[PBEsol+D3] As4Ga4InP (space group Imm2) (remark: doubtful: it includes the strain energy of another functional's geometry): ΔH_f = -0.30 eV per atom
[r²SCAN] Br4F2Rb2Ta (space group C2/m): volume per atom = 30.0 Å^3/atom
[MACE-MPA-0 (machine-learned potential)] NbNi2(100) surface (space group Cmcm), 7.8 Å film: surface energy γ = 2.33 J/m²
[PET-MAD-S 1.6 (machine-learned potential)] Ag2Cu3In (space group P3m1), neutral copper vacancy (V(Cu)) (site 3 of 6), 48-atom cell, from the pure elements: formation enthalpy = 0.81 eV
[rev-vdW-DF2] HfSbSe4 (space group C2/m), neutral Hf vacancy, 36-atom cell: electronic density of states near the Fermi level (within about 0.4 eV) = 0.549 states/eV per atom
[GGA-PBEsol] Cs2NaFeH6 (space group P-3m1), (11-20) surface, 9.2 Å film: separation of the film's two opposite outermost atomic planes = 8.084 Å, minimum interatomic distance = 1.577 Å
[r²SCAN+D3(BJ)] Al4Rh3Ru (space group Pmmm), neutral aluminum vacancy (V(Al)) (next to 6 Al, 6 Rh and 2 Ru), 32-atom cell: electronic density of states near the Fermi level (within about 0.4 eV) = 0.339 states/eV per atom
[r²SCAN+D4] LiNaO2Zn (space group P3m1), substitutional copper on the zinc site (Cu(Zn)), 1 in 9: total spin moment m_s of the cell = 1 Bohr magnetons, largest local spin magnetic moment μ_spin = 0.615 Bohr magnetons
[PET-OMat-S (machine-learned potential)] MgO8Sr2V2 (space group R-3m): volume per atom = 14.0 Å^3/atom
[TASK] Br5Na2Tl3, (100) slab, about 13 Å thick (on the ordered crystal's own axes): calculated lowest direct band-gap energy E_dir = 4.646 eV
[HSE] In2GaAlTe4 (space group I-42m), Pb substituting for In, 1 in 8: calculated HOMO-LUMO energy gap ΔE_HL = 0.000 eV
[HSE] AsAu2RbS4(100) surface (space group I222), 9.3 Å film: electron affinity χ = 3.89 eV